Simulation summary

Crystal	Method	Remark	Dielectric constant κ (static)
amorphous Hf46Al38Si16 oxide	DFT-r2SCAN	a learned potential made the glass	12.873